Computed values

- elemental iron (space group No. 229), sheared along [-1-11] on (112), cell otherwise free to relax: PBEsol magnetic moment (per 1-atom cell, at 17.5% shear strain) 2.18 μB, magnetic moment (per 1-atom cell, at 19% shear strain) 2.18 μB, magnetic moment (per 1-atom cell, at 21% shear strain) 2.19 μB, magnetic moment (per 1-atom cell, at 24.5% shear strain) 2.21 μB